Calculated properties

P-3c1 Mg4Nb2O9(0001) on Fm-3m K2Pt(111) | r²SCAN+rVV10 | W<sub>sep</sub>: 1.28 J m⁻² | minimum atom–atom distance between film and substrate: 2.63 Å | interface dipole potential step ΔV: 1.95 eV
Si<sub>2</sub>N<sub>2</sub>O(110) on a Sb<sub>2</sub>TeSe<sub>2</sub>(0001) substrate | r²SCAN+rVV10 | W<sub>sep</sub>: 0.477 J m⁻² | minimum atom–atom distance between film and substrate: 2.64 Å
BN/Bi<sub>2</sub>Se<sub>3</sub> bilayer | r²SCAN+rVV10 | E<sub>b</sub>: 14.3 meV/Å² | d<sub>int</sub>: 3.43 Å | potential step due to the interface dipole: -0.159 eV
Mg<sub>2</sub>GeO<sub>4</sub>(110) on a cubic GeTe(110) substrate | r²SCAN+rVV10 | W<sub>sep</sub>: 1.42 J m⁻² | minimum atom–atom distance between film and substrate: 1.83 Å | interface dipole potential step ΔV: 0.497 eV
Fe3Ta on amorphous ZrO2 | r²SCAN (remark: a learned potential made the glass; this method failed a lab check: effective work function on HfO₂) | EWF: 4.02 eV
W3Al (space group Pm-3n) | r²SCAN | bulk modulus B<sub>0</sub>: 268 GPa
Pr<sub>2</sub>O<sub>2</sub>S(0001) grown on rhombohedral Al<sub>2</sub>O<sub>3</sub>(0001) | r²SCAN+rVV10 with HSE06 band edges (remark: 4f levels left out) | hole barrier from the film into the substrate: 1.30 eV | electron barrier from the substrate into the film: -3.02 eV
Ti<sub>5</sub>Se<sub>4</sub>(110) on a Cu(110) substrate, coincidence cell 2 | r²SCAN+rVV10 | W<sub>sep</sub>: 1.62 J m⁻² | minimum atom–atom distance between film and substrate: 2.29 Å | V<sub>CPD</sub>: -0.848 eV
P4/nmm BaHCl(001) on P42/mnm TiO2(100), fit 2 | r²SCAN+rVV10 with HSE06 band edges | hole barrier from the film into the substrate: 1.88 eV | electron barrier from the substrate into the film: 2.94 eV
Ti<sub>2</sub>AlN(0001) on a MgO(100) substrate | r²SCAN+rVV10 with HSE06 band edges (remark: this method failed a lab check: a barrier's change between two metals on one substrate) | Schottky barrier Φ<sub>n</sub>: 2.52 eV | Schottky barrier Φ<sub>p</sub>: 4.17 eV
Fm-3m Mg2Ge(111) on R-3m YOF(0001) | r²SCAN+rVV10 | W<sub>sep</sub>: 0.441 J m⁻² | minimum atom–atom distance between film and substrate: 2.13 Å | interface dipole potential step ΔV: 1.16 eV
ScB<sub>2</sub>(10-11) on an Al<sub>5</sub>C<sub>3</sub>N(0001) substrate | r²SCAN+rVV10 (remark: this method failed a lab check: work of separation) | W<sub>sep</sub>: 1.61 J m⁻²
MgBr<sub>2</sub>/GaGeTe bilayer | HSE06 with r²SCAN's spin-orbit shift | theoretical band gap E<sub>g</sub> of the bottom layer: 1.58 eV | theoretical band gap E<sub>g</sub> of the top layer: 5.90 eV
junction between LaScO<sub>3</sub> and CaZr<sub>x</sub>Ti<sub>1−x</sub>O<sub>3</sub> (x = 0.75), pseudomorphic on LaScO<sub>3</sub>(001) | a dielectric-dependent hybrid + SOC (remark: this method failed a lab check: barrier for electrons) | electron barrier from the first layer into the second layer: -1.61 eV
Pnma BaCO3(001) on P4bm Ba2TiSi2O8(110), fit 2 | r²SCAN+rVV10 | minimum atom–atom distance between film and substrate: 2.01 Å
Mg(0001) on a SrF<sub>2</sub>(111) (fluorite type) substrate | r²SCAN+rVV10 (remark: this method failed a lab check: a work of adhesion's change between two substrates) | W<sub>sep</sub>: 0.350 J m⁻² | interfacial work of adhesion (bounded above by 2γ of the metal): 0.348 J m⁻² | Young contact angle θ<sub>Y</sub>: 118 deg